Calculated properties

gaseous GeH2(OMe2) (name: (dimethyl ether)dihydridogermanium) was studied in binary-encounter-Bethe (BEB) theory on G0W0 levels//ωB97X-D3(BJ) (remark: this method missed its lab check), where its peak electron-impact total ionization cross section (TICS) equals 12.9 Å². gaseous Mo(CO)3(NH3) (name: amminetricarbonylmolybdenum) was studied in binary-encounter-Bethe (BEB) theory on G0W0 levels//ωB97X-D3(BJ) (remark: not checked against measurements), where its peak electron-impact total ionization cross section (TICS) equals 20.2 Å² and its electron impact energy at maximum σ_ion equals 78 eV. gaseous Ni(CO)2(N2) (name: dicarbonyl(dinitrogen)nickel) was studied in binary-encounter-Bethe (BEB) theory on G0W0 levels//ωB97X-D3(BJ) (remark: not checked against measurements), where its peak electron-impact total ionization cross section (TICS) equals 13.4 Å² and its electron impact energy at maximum σ_ion equals 103 eV. gaseous Si(OtBu)3 (name: tris(tert-butoxo)silicon) was studied in binary-encounter-Bethe (BEB) theory on Hartree-Fock orbitals with an ωB97M-V threshold (remark: this method missed its lab check), where its peak electron-impact total ionization cross section (TICS) equals 37.7 Å². Within binary-encounter-Bethe (BEB) theory on G0W0 levels//ωB97X-D3(BJ), gaseous SiEt2Cl (name: chlorodiethylsilicon) (remark: this method missed its lab check) is found to have a peak electron-impact total ionization cross section (TICS) of 19.2 Å². gaseous MgCp(NEt2) (name: (cyclopentadienyl)(diethylamido)magnesium) was studied in binary-encounter-Bethe (BEB) theory on G0W0 levels//ωB97X-D3(BJ) (remark: this method missed its lab check), where its peak electron-impact total ionization cross section (TICS) equals 29.7 Å². gaseous RuH2(CO)4 (name: tetracarbonyldihydridoruthenium) was studied in binary-encounter-Bethe (BEB) theory on G0W0 levels//ωB97X-D3(BJ) (remark: not checked against measurements), where its peak electron-impact total ionization cross section (TICS) equals 18.1 Å² and its electron impact energy at maximum σ_ion equals 88 eV. Within binary-encounter-Bethe (BEB) theory on G0W0 levels//ωB97X-D3(BJ), gaseous Fe(CO)4(PH3) (name: tetracarbonyl(phosphine)iron) (remark: not checked against measurements) is found to have a peak electron-impact total ionization cross section (TICS) of 20.5 Å² and an electron impact energy at maximum σ_ion of 91 eV. Within binary-encounter-Bethe (BEB) theory on G0W0 levels//ωB97X-D3(BJ), gaseous Hf(OEt)2 (name: diethoxohafnium) (remark: not checked against measurements) is found to have a peak electron-impact total ionization cross section (TICS) of 21.1 Å² and an electron impact energy at maximum σ_ion of 71 eV. gaseous YCp2H (name: bis(cyclopentadienyl)hydridoyttrium) was studied in binary-encounter-Bethe (BEB) theory on G0W0 levels//ωB97X-D3(BJ) (remark: not checked against measurements), where its peak electron-impact total ionization cross section (TICS) equals 29.4 Å² and its electron impact energy at maximum σ_ion equals 69 eV. Within binary-encounter-Bethe (BEB) theory on G0W0 levels//ωB97X-D3(BJ), gaseous Mo(NtBu)2 (name: bis(tert-butylimido)molybdenum) (remark: not checked against measurements; a ground state's spin is unsure) is found to have a peak electron-impact total ionization cross section (TICS) of 35.1 Å² and an electron impact energy at maximum σ_ion of 70 eV. Within binary-encounter-Bethe (BEB) theory on G0W0 levels//ωB97X-D3(BJ), gaseous HNEtMe (name: ethylmethylamine) (remark: this method missed its lab check) is found to have a peak electron-impact total ionization cross section (TICS) of 11.7 Å². Within binary-encounter-Bethe (BEB) theory on G0W0 levels//ωB97X-D3(BJ), gaseous CoCp(CO)(NCMe) (name: (acetonitrile)(carbonyl)(cyclopentadienyl)cobalt) (remark: not checked against measurements; a ground state's spin is unsure) is found to have a peak electron-impact total ionization cross section (TICS) of 27.3 Å² and an electron impact energy at maximum σ_ion of 83 eV. gaseous TiCp2Cl (name: chlorobis(cyclopentadienyl)titanium) was studied in binary-encounter-Bethe (BEB) theory on G0W0 levels//ωB97X-D3(BJ) (remark: not checked against measurements), where its peak electron-impact total ionization cross section (TICS) equals 31.7 Å² and its electron impact energy at maximum σ_ion equals 71 eV. Within binary-encounter-Bethe (BEB) theory on G0W0 levels//ωB97X-D3(BJ), gaseous BaCl (name: barium monochloride) (remark: this method missed its lab check; too low, as an outer core shell is left out) is found to have a peak electron-impact total ionization cross section (TICS) of 10.4 Å². Within binary-encounter-Bethe (BEB) theory on Hartree-Fock orbitals with an ωB97M-V threshold, gaseous BiPh (name: phenylbismuth) (remark: this method missed its lab check) is found to have a peak electron-impact total ionization cross section (TICS) of 17.4 Å². Within binary-encounter-Bethe (BEB) theory on G0W0 levels//ωB97X-D3(BJ), gaseous Ta(NMe2) (name: (dimethylamido)tantalum) (remark: not checked against measurements) is found to have a peak electron-impact total ionization cross section (TICS) of 16.4 Å² and an electron impact energy at maximum σ_ion of 60 eV. Within binary-encounter-Bethe (BEB) theory on G0W0 levels//ωB97X-D3(BJ), gaseous 1,2,4,5-C6H2F4 (name: 1,2,4,5-tetrafluorobenzene) (remark: this method missed its lab check) is found to have a peak electron-impact total ionization cross section (TICS) of 15.3 Å². gaseous PbI4 (name: lead tetraiodide) was studied in binary-encounter-Bethe (BEB) theory on Hartree-Fock orbitals with an ωB97M-V threshold (remark: this method missed its lab check; too low, as an outer core shell is left out), where its peak electron-impact total ionization cross section (TICS) equals 25.7 Å². Within binary-encounter-Bethe (BEB) theory on Hartree-Fock orbitals with an ωB97M-V threshold, gaseous Cr(CO)5(N2) (name: pentacarbonyl(dinitrogen)chromium) (remark: not checked against measurements; its ionization threshold is unsure) is found to have a peak electron-impact total ionization cross section (TICS) of 18.8 Å² and an electron impact energy at maximum σ_ion of 100 eV. Within binary-encounter-Bethe (BEB) theory on G0W0 levels//ωB97X-D3(BJ), gaseous GeCl3(NHMe) (name: trichloro(methylamino)germane) (remark: this method missed its lab check) is found to have a peak electron-impact total ionization cross section (TICS) of 18.4 Å². Within binary-encounter-Bethe (BEB) theory on Hartree-Fock orbitals with an ωB97M-V threshold, gaseous CH2Br2 (name: dibromomethane) (remark: this method missed its lab check) is found to have a peak electron-impact total ionization cross section (TICS) of 10.4 Å². gaseous As(OMe) (name: methoxoarsenic) was studied in binary-encounter-Bethe (BEB) theory on G0W0 levels//ωB97X-D3(BJ) (remark: this method missed its lab check), where its peak electron-impact total ionization cross section (TICS) equals 8.79 Å². gaseous TeMeCl (name: chloro(methyl)tellurium) was studied in binary-encounter-Bethe (BEB) theory on Hartree-Fock orbitals with an ωB97M-V threshold (remark: this method missed its lab check), where its peak electron-impact total ionization cross section (TICS) equals 11.3 Å². Within binary-encounter-Bethe (BEB) theory on G0W0 levels//ωB97X-D3(BJ), gaseous ZnEt(SiMe3) (name: ethyl(trimethylsilyl)zinc) (remark: this method missed its lab check) is found to have a peak electron-impact total ionization cross section (TICS) of 23.0 Å². Within binary-encounter-Bethe (BEB) theory on G0W0 levels//ωB97X-D3(BJ), gaseous IrH(PF3)2 (name: hydridobis(trifluorophosphine)iridium) (remark: not checked against measurements) is found to have a peak electron-impact total ionization cross section (TICS) of 19.3 Å² and an electron impact energy at maximum σ_ion of 94 eV. Within binary-encounter-Bethe (BEB) theory on G0W0 levels//ωB97X-D3(BJ), gaseous HfHF3 (name: trifluorohydridohafnium) (remark: not checked against measurements) is found to have a peak electron-impact total ionization cross section (TICS) of 7.66 Å² and an electron impact energy at maximum σ_ion of 104 eV. Within binary-encounter-Bethe (BEB) theory on G0W0 levels//ωB97X-D3(BJ), gaseous Mo(NtBu)(NMe2)2 (name: (tert-butylimido)bis(dimethylamido)molybdenum) (remark: not checked against measurements; a ground state's spin is unsure) is found to have a peak electron-impact total ionization cross section (TICS) of 39.0 Å² and an electron impact energy at maximum σ_ion of 70 eV. gaseous RuCp(SiH3)(CO)2 (name: dicarbonyl(cyclopentadienyl)(silyl)ruthenium) was studied in binary-encounter-Bethe (BEB) theory on G0W0 levels//ωB97X-D3(BJ) (remark: not checked against measurements), where its peak electron-impact total ionization cross section (TICS) equals 28.0 Å² and its electron impact energy at maximum σ_ion equals 75 eV. gaseous TiCl4(NCMe) (name: (acetonitrile)tetrachlorotitanium) was studied in binary-encounter-Bethe (BEB) theory on G0W0 levels//ωB97X-D3(BJ) (remark: not checked against measurements), where its peak electron-impact total ionization cross section (TICS) equals 24.1 Å² and its electron impact energy at maximum σ_ion equals 71 eV. gaseous NiI2 (name: nickel diiodide) was studied in binary-encounter-Bethe (BEB) theory on G0W0 levels//ωB97X-D3(BJ) (remark: not checked against measurements), where its peak electron-impact total ionization cross section (TICS) equals 13.6 Å² and its electron impact energy at maximum σ_ion equals 61 eV. Within binary-encounter-Bethe (BEB) theory on G0W0 levels//ωB97X-D3(BJ), gaseous BMeEt (name: ethyl(methyl)boron) (remark: this method missed its lab check) is found to have a peak electron-impact total ionization cross section (TICS) of 11.6 Å².